First-principles data

At the RPBE-D3(0) on r²SCAN+rVV10 geometries level, one N2 molecule on free-standing monolayer h-BN with a four-atom hole (one N and its three neighbours) whose 6 rim atoms each carry one H (remark: r2SCAN+rVV10 missed its lab check on the few such cases measured) shows an Ead at the equilibrium physisorption distance (negative means bound) of -0.158 eV. According to BEEF-vdW on rescaled rev-vdW-DF2 geometries, atomic B on the Si/Ti-terminated C54-TiSi2(131) surface (a < b < c convention, 1.4 B nm⁻², ground-state site) (remark: the same calculation in rev-vdW-DF2 missed its lab check on pure metals) has an E_ads(B) vs. BH3(g) − 3/2 H2(g) (exothermic if < 0) of -0.64 eV. At the BEEF-vdW on rescaled rev-vdW-DF2 geometries level, atomic P on the Ru(10-11) surface (1.5 P atoms/nm², most stable site) (remark: the same calculation in rev-vdW-DF2 missed its lab check on pure metals) shows an E_ads(P) vs. PH3(g) − 3/2 H2(g) (exothermic if < 0) of -2.77 eV. At the HSE06-D3(BJ)//r²SCAN+rVV10 level, the reaction Sb2(g) → Sb2* (adsorption of a growth species) on clean GaAs(111)A-2×2 (1.66 nm² cell) (remark: not checked against measurements) shows an adsorption energy E_ads (negative if bound) of -2.13 eV.